spinel CaIn$_2$S$_4$ was studied in HSE06 hybrid DFT, where its calculated min. direct gap equals 2.75 eV. When it is measured, the optical gap is 2.03 eV (powder, direct, hydrothermal microspheres, UV-Vis DRS Tauc plot).